Computed values

dissociative ionization of gaseous WOI2 into WI2 + O⁺ + 2 e⁻ by electron impact was studied in PBE0-D3(BJ)//ωB97X-D3(BJ) (remark: not checked against measurements), where its thermochemical threshold energy at 0 K equals 21.29 eV.
Within PBEsol, Cl on O's site next to a vacancy of O in HfSiO4 [I41/amd] (in the lowest form on its migration path) (remark: a rival form or path lies close; not checked against measurements) is found to have a lowest principal value of the elastic dipole (positive if it expands the crystal) (charge +3, Fermi level at the valence band top) of 4.5 eV, a middle principal value of the elastic dipole (positive if it expands the crystal) (charge +3, Fermi level at the valence band top) of 15.2 eV and a highest principal value of the elastic dipole (positive if it expands the crystal) (charge +3, Fermi level at the valence band top) of 20.9 eV.
Within PBEsol, rutile TiO2 with 2 Al for Ti and 1 O vacancy in 8 formula units (lowest arrangement found, (110) film clamped to the lattice of SnO2, space group P1, the ideal rutile cell's axes a ≤ b, single domain at 0 K and fixed strain) (remark: the same calculation in r2SCAN+rVV10 missed its lab check; the cell is polar, so this may be a frozen ferroelectric's response; undoped rutile TiO2 comes out much too soft) is found to have a lowest principal static permittivity of 31.8, a middle principal static permittivity of 45.9 and a highest principal static permittivity of 58.5.
A Zn atom (bonded to 5 O; 3.23 Å from the defect) at an O vacancy holding one H (charge -1; as H on metal; the missing O was bonded to 2 Ga and 2 Zn; nearest metals Ga at 1.8 Å, Zn at 2.5 Å, Ga at 2.9 Å, In at 3.3 Å and Zn at 3.5 Å) in low-density amorphous structure of InGaZnO4 at 5.24 grams per cubic centimetre was studied in LAK on r2SCAN geometries (remark: such values missed their lab check; a learned potential made the glass; it may ionize in a larger cell; metals trap two of the electrons, and in HSE06 such forms are almost never as stable as charge +1; includes a lasting rearrangement of the glass), where its quadrupole coupling C_Q of ⁶⁷Zn equals 14.1 MHz.
the reaction Rh(acac)(cod)* + O* → Rh(acac)* + cyclo[CH(O)CH2CH2CHCHCH2CH2CH]* on Rh(211) (acac: acetylacetonate, cod: 1,5-cyclooctadiene) was studied in rev-vdW-DF2 (remark: the saddle is only one stage's, and another may be higher; a much lower path may exist; DFT didn't follow the whole path), where its Rh-C distance in the transition state (breaking bond) equals 2.08 Å, its C-O distance in the transition state (forming bond) equals 2.02 Å, its magnitude of the transition state's imaginary frequency (rigid slab) equals 353 cm-1, its net Bader charge on the adsorbate in the transition state equals -1.04 e and its zero-point correction to the forward barrier equals -0.18 eV.
Within optB88-vdW on rev-vdW-DF2 geometries, an ordered monolayer of the silanetriol C12H28O3Si (O-H* + R-Si(OH)3 → O-Si(OH)2R* + H2O, R = dodecyl) on hydroxylated α-cristobalite SiO2(101) with 4.9 OH/nm² as single silanols (4.9 molecules per nm², 2 per cell) (remark: not checked against measurements; the silanes aren't cross-linked) is found to have a reaction energy per molecule (from the uncoated surface and the gas, negative if favourable) of -2.11 eV.
NH/RuSi(110), CsCl-type, Ru/Si-terminated surface (0.97 nm² cell) was studied in rev-vdW-DF2, where its work function (1.0 per nm²) equals 4.83 eV, its mean Bader charge per adsorbate (1.0 per nm²) equals -1.09 e, its work function (4.1 per nm²) equals 3.99 eV and its mean Bader charge per adsorbate (4.1 per nm²) equals -1.12 e.
The point defect Ru_i in zinc telluride (in the growth that favours it most, with chemical potentials relative to the elements of 0 eV for Ru) was studied in r2SCAN+rVV10 with HSE06 band edges (remark: a lower state may be missing; not checked against measurements), where its formation energy with Fermi level at valence band top (charge +2) equals 1.82 eV, its formation energy with Fermi level at valence band top (charge +1) equals 2.16 eV, its formation energy with Fermi level at valence band top (charge 0) equals 2.93 eV, its formation energy with Fermi level at valence band top (charge -1) equals 5.14 eV, its formation energy with Fermi level at valence band top (charge -2) equals 7.13 eV and its formation energy with Fermi level at valence band top (charge -3) equals 10.44 eV.
Within transition-state theory on rev-vdW-DF2//r2SCAN+rVV10, the reaction Ru(CO)3(tmm·H)* + H2 → RuH(CO)3(tmm·H)* + H* (with that H on an atom that held the fragment) on β-Si3N4(0001) with 6.0 OH and 6.0 NH per nm², carrying the product of O-H* + Ru(tmm)(CO)3 → O-Ru(CO)3(tmm·H)* (1.50 nm² cell, gas at 10 Pa) (remark: not checked against measurements; the slab has a lower form; with estimated vibrations) is found to have a log10 of the rate constant of the reaction from the adsorbed state in s⁻¹ (250 °C) of 5.7.
the reaction RuCp2* → Ru(Cp)* + (Cp)* on Ru(0001) precovered with 10.1 O per nm² (1.59 nm² cell) was studied in optB88-vdW//rev-vdW-DF2 (remark: the same calculation in rev-vdW-DF2 missed its lab check on clean surfaces' barriers; DFT didn't follow the whole path), where its energy of the transition state relative to the gas-phase reactant equals 0.77 eV.
Within r2SCAN, YPd2Si [Pnma] (r2SCAN structure, axes c < b < a) is found to have a mean Fermi velocity of 3.59 ×10⁵ m/s.
The point defect Ge_Al in aluminum nitride (net spin 1 μB at charge 0 and 0 μB at charge -1) was studied in DD-r2SCAN (remark: one charge is never the lowest (negative U); such values missed their lab check), where its relaxation energy (charge 0, from the geometry of charge -1) equals 1.42 eV and its relaxation energy (charge -1, from the geometry of charge 0) equals 1.89 eV.